compound  space group  case  theory  compression modulus [GPa]
RhLiGeO4  Imma  -  r2SCAN  147
NaCd4O4  I4/m  -  PBEsol  61
Ba2CaLa2Ce3O12  Amm2  -  r2SCAN  101
Al3Ga3In4O12N2  P-6m2  -  r2SCAN  201
BeNiMn2  P4/nmm  spin-paired calculation  r2SCAN  242
Tc2BiLaO10  P1  -  r2SCAN  22
Mo4P3Te2  R3m  -  r²SCAN+D4  79
rhenium disilicide  I4/mmm  -  r2SCAN  242
pilsenite (Bi4Te3)  -  -  r²SCAN+D4  27
NiLuC2  Cm  -  r2SCAN  176
OsMo4Ta3Hf4  C2/m  -  r2SCAN  202
AlZnKAs2  P3m1  -  r²SCAN+rVV10  46
YCa2S3  P-3m1  -  r2SCAN  73
ZnSb2  P41212  -  r2SCAN  44
TaGa2LiN4  Pc  -  r2SCAN  138
Nb2Au3Cu3Se8  P222  -  r2SCAN  36
PtPdOs2Zr2Hf2Sb4  R3m  -  r2SCAN  151
PtBa4P2  I-42d  -  r²SCAN+rVV10  37
TiTeCl3F5  Cm  -  r²SCAN+D3  19
SnCa3Br3  Pm-3m  -  r2SCAN  30
HZO  P-4m2  -  r²SCAN+rVV10  203
RhCo3Mg6Cu13Sb3O26  R3  -  r²SCAN+U  145
LiNiPdSb  P4/nmm  -  PBEsol  127
Al3CuCo  C2/m  -  r2SCAN  133
V5PS3  Cm  -  r2SCAN  96
PbSr3S4  I4/mmm  -  r²SCAN+rVV10  56
TiGeTe  P4/nmm  -  r²SCAN+rVV10  52
B3ON2F  P21  -  r²SCAN+rVV10  48
Ga3RuSc4  P4/mmm  -  r2SCAN  97
Li2In4AlAs3Se4  C2  -  r²SCAN+rVV10  46
BiBa  P-62m  -  r²SCAN+rVV10  29
Pt5Te4  P21/c  -  r2SCAN  124